With r2SCAN on HSE06 geometries, we obtain for a defect pair of Zr replacing Si and K in an interstitial position in quartz (silicon(IV) oxide) in P3_221 (charge 0, spin 1/2, about C1 symmetry, nucleus: Si with 4 O at 1.58 to 1.63 Å, 3.23 Å from the atom with the most spin) (remark: this charge is never the stable one; the isotropic part lacks core polarization) an isotropic hyperfine constant a(²⁹Si) of -6.61 MHz and an axial component b of the ²⁹Si hyperfine tensor (A∥ = a + 2b) of -0.60 MHz.
With r²SCAN, we obtain for a defect pair of S replacing O and Cu in an interstitial position in monoclinic hafnium(IV) oxide (charge-state-specific ground-state geometry) (remark: not checked against measurements) a charge-state +1 relaxation volume, Fermi level pinned to the valence band edge of 7.1 Å^3, a relaxation volume ΔV_rel of the +1 charge state, Fermi energy at the conduction band edge of 8.0 Å^3, a slope of defect formation energy vs. (001) biaxial tensile strain, charge state +1, Fermi level at VBM of -351 meV/% and a dE_f/dε (uniaxial stress ∥ [100], tensile ε > 0, q = +1, E_F = E_VBM) of -2 meV/%.